DFT results

## SiGe in Cm
PBEsol results
theoretical min. direct gap: 0.861 eV

## TaNbC2 in P-6m2
rSCAN results
density of electronic states g(E) within roughly 0.2 eV on either side of the Fermi level: 0.424 states/eV per atom
Fermi velocity averaged over the Fermi surface: 6.243 10⁵ m/s

## CdI2-type SnSe2
LDA results
remark: without LO-TO splitting
ω_max(Γ): 242 cm-1

## MnFe2 in C2/m
PBEsol results
formation energy from the elements: 0.0 eV per atom

## Sb4OSe4Te in Cm
PBE+D3(BJ) results
theoretical energy band gap: 0.0 eV

## LiAgSe in F-43m, on the lattice of LiAgS
PBEsol results
νH: 0.415
speed of sound (longitudinal, polycrystalline): 4.296 km/s
speed of sound (shear waves, polycrystal): 1.636 km/s
θD from the mean sound velocity: 214.5 K

## Ba2ZrPbO6 in P4/mmm
LAK results
theoretical min. direct gap: 0.942 eV

## WSe2, isolated sheet
PBE results
E_vac − E_CBM: 3.5 eV

## Eu2SeTe in R-3m, +1.6% biaxial strain in the (0001) plane
PBE results
out-of-plane strain ε⊥ for the (0001) orientation: -1.320 %

## Cd2PCl in R3m
PET-OMat-S (machine-learned potential) results
shear modulus (VRH average): 9.92 GPa
Hill Young's modulus EH: 26.19 GPa
C11: 65.91 GPa
C12: 36.17 GPa
C13: 8.78 GPa
C33: 22.77 GPa

## W2CoB2 in Immm, +0.5% uniaxial strain along [100]
PBE results
density of electronic states g(E) within roughly 0.2 eV on either side of the Fermi level: 0.479 states/eV per atom

## K2Li2OI2 in I4/mmm
SevenNet-0 (machine-learned potential) results
C11: 20.65 GPa
C12: 2.02 GPa
C13: 12.45 GPa
C33: 50.86 GPa
C44: -5.36 GPa

## BiScAl2O6 in I-42m
GLLB-SC results
electron effective mass: 0.40 mₑ

## MnAl4Sn in C2221
PBE results
net magnetization: 0.0 μ_B/atom

## YCd in Pm-3m, on the lattice of TmCd
PBEsol results
density of electronic states g(E) within roughly 0.2 eV on either side of the Fermi level: 1.192 states/eV per atom
Fermi velocity averaged over the Fermi surface: 2.853 10⁵ m/s

## MgZnSe2 in Cm
PBE+D3 results
cell volume per atom: 25 A^3/atom

## W2MoO9 in P-3m1, +3% biaxial strain in the (0001) plane, other dimensions held
PBE results
mean NN distance: 1.952 Å
minimum first-shell coordination distance d_min of W: 1.954 Å
largest W–ligand distance in the first coordination shell: 1.955 Å

## Cs2Co3N2S in P6/mmm
PET-OMat-S (machine-learned potential) results
C11: 76.10 GPa
C12: 77.21 GPa
C13: 3.90 GPa
C33: 21.09 GPa
C44: -1.03 GPa

## TaWO5 in Pmma
PBE results
formation energy from the elements: -2.3 eV per atom

## MoAg in Cmmm, +3% uniaxial strain along [100]
PET-OMAD-S (machine-learned potential) results
cell volume per atom: 16 A^3/atom

## Re2N in P63/mmc
PBE results
density of electronic states g(E) within roughly 0.2 eV on either side of the Fermi level: 0.377 states/eV per atom

## MnFe3 in P4/mmm
LDA results
net magnetization: 1.7 μ_B/atom

## Cs2Pb2ClBr5 in Fmm2, -2.4% biaxial strain in the (010) plane, other dimensions held
rev-vdW-DF2 results
electron effective mass: 0.23 mₑ

## HfTiO4 in Pc, +1% uniaxial strain along [100]
PBEsol0 results
remark: doubtful: it includes the strain energy of another functional's geometry
E_strained − E_unstrained: 3.823 meV atom⁻¹

## Hf3TaTi2N6 in C2/m, -4.5% biaxial strain in the (001) plane, other dimensions held
revTPSS results
theoretical energy band gap: 0.0 eV

## Cu in Fm-3m, at 4 GPa
PBEsol results
lattice parameter along the a axis: 3.540 Å
volumetric mass density: 9.517 g/cc
mean NN distance: 2.503 Å
minimum first-shell coordination distance d_min of Cu: 2.503 Å
largest Cu–ligand distance in the first coordination shell: 2.503 Å
change in cell volume: -2.256 %
observed: Cu (Fm-3m) at ambient pressure: density 8900 kg/m³ (300 K); Cu (fcc, Fm-3m) at ambient pressure: a = 3.608 Å (293 K)

## L10 CoPt
AM05 results
theoretical energy band gap: 0.0 eV
observed: CoPt (phase not stated): band gap 0 eV (metallic, no gap)

## CoCu2Al in Immm, +1.5% biaxial strain in the (001) plane
PBEsol results
lattice parameter along the a axis: 2.827 Å
b lattice parameter: 4.052 Å
c: 8.220 Å
volumetric mass density: 7.515 g/cc
mean NN distance: 2.470 Å
minimum first-shell coordination distance d_min of Cu: 2.470 Å

## α-Zr2N2S
PBE results
lowest q = 0 optical phonon frequency ν_opt (minus sign if imaginary): 152.7 cm-1

## HfSiO4 in C2/c
HSE06@PBE results
theoretical energy band gap: 6.1 eV
observed: HfSiO4 (amorphous): band gap 6.0 eV

## Ag3Pd3Sn2 in Pm
PBEsol results
volumetric mass density: 10.93 g/cc
mean NN distance: 2.778 Å
lattice parameter along the a axis: 4.760 Å
b lattice parameter: 4.651 Å
c: 6.043 Å
β (conventional cell): 90.25 degrees

## InGa2AlS6 in Cm
LDA results
theoretical energy band gap: 1.0 eV